DFT results

the aqueous oxidation of the Si-H bond of SiH(SiH3)2-H (a cluster model of silicon) by HO2⁻, no further explicit waters, etchant at 1 mol/L, multistep oxidation by ωB97M-V/SMD//B3LYP-D4 (remark: this method missed its lab check; the change with temperature is unreliable; probably too high, as this functional overestimates saddles with a long O-O bond; with so few waters the barrier may be far off) => ΔG‡ at 80 °C (maximum rise in G from the reactants or any prior minimum) 64.0 kJ mol⁻¹, log10 of the pseudo-first-order Eyring rate constant per bond in s⁻¹ at 80 °C and 1 mol/L etchant 3.4
amorphous 2:3:1 indium-gallium-zinc oxide, O atom (neighbours Ga at 1.84 Å (which has 4 O), Zn at 2.02 Å (4 O), In at 2.04 Å (5 O)), sample 1, generated by quenching, no defect introduced, smeared by 1 eV, energy axis anchored to the peak position measured for ZnO by r2SCAN with a full core hole (remark: not checked against measurements; a learned potential made the glass) => oxygen K-edge photoabsorption cross section at peak 1 of 3 0.99 Mb, O K-edge XAS peak cross-section (peak 2 of 3) 0.60 Mb, oxygen K-edge X-ray absorption cross section at peak 3 of 3 0.56 Mb
post-reaction complex of the ligand exchange WHCl4 + AlH3 → WH2Cl3 + AlH2Cl in the gas phase, spin-1/2 state by ωB97X-V => net Hirshfeld charge on the first reactant moiety -0.15 e, net spin population (α − β) on the first reactant moiety 0.98
cubic dysprosium oxide, dysprosium-site beryllium, Wyckoff 8a site, 6-fold coordinated by O, mean neighbour distance 2.28 Å by DD-RSH-CAM (remark: the host's gap may be too wide; this method missed its lab check; 4f levels left out) => E(3+/2+) - E_VBM 1.94 eV, E_CBM - E(3+/2+) 4.79 eV, E(0/-) - E_VBM 2.39 eV, E_CBM - E(0/-) 4.33 eV
SiClF/ZrSi2(021) (c < a < b setting, Si-terminated) by rev-vdW-DF2 => shortest bond between an Si atom of the adsorbate and an Si atom of the surface 2.39 angstrom, shortest Si–Zr bond length between adsorbate and surface 3.33 angstrom, d_F–Si of the adsorbed species 1.62 angstrom, d_Si–Cl of the adsorbed species 2.09 angstrom
isolated slab of 12 cation layers cleaved from bulk α-Al2O3 (corundum, R-3c) along the (10-10) plane, indexed using lattice constants 4.8 × 4.8 × 13.0 Å, O-to-N exchange, 2 × (3 O out, 2 N in) per face per lateral cell of 62 Å² by r2SCAN+rVV10 (remark: not checked against measurements) => surface formation energy (mean of both faces, relative to the crystal and free NH3 and H2O at 0 K) 5.92 J/m², energy with respect to corundum-structured α (R-3c) bulk and isolated gas-phase NH3 and H2O at 0 K 948.4 meV per cation, energy of the substituted film plus released H2O minus that of the bare film plus consumed NH3, per 3 O replaced by 2 N 6.270 eV, magnitude of the vacuum-level step across the film 0.00 eV
amorphous In-Ga-Zn oxide (In:Ga:Zn = 2:1:3), In atom (bonded to 6 O; to 5 O without the defect; 2.54 Å from the defect) at interstitial H (charge -1; as a hydroxyl; nearest metals Zn at 2.1 Å, Zn at 2.3 Å, Zn at 2.4 Å, In at 2.5 Å and In at 2.7 Å) by DFT (r2SCAN) (remark: such values missed their lab check, which had only other elements; a learned potential made the glass; the structure isn't a minimum in HSE06; metals trap two of the electrons, and in HSE06 such forms are almost never as stable as charge +1; includes a lasting rearrangement of the glass) => nuclear quadrupole interaction constant C_Q(¹¹⁵In) 230 MHz, quadrupolar asymmetry parameter ηQ 0.48
a-InZnO (In:Zn = 1:5), O atom (bonded to 2 In and 2 Zn; 2.96 Å from the defect) at an O vacancy holding two H (charge 0; as two H on metals; the missing O was bonded to 4 Zn; nearest metals Zn at 1.7 Å, Zn at 2.0 Å, Zn at 2.1 Å, Zn at 2.6 Å and In at 3.1 Å) by DFT (r2SCAN) (remark: such values missed their lab check; a learned potential made the glass) => oxygen-17 quadrupolar coupling C_Q 2.27 MHz, quadrupolar asymmetry parameter ηQ 0.61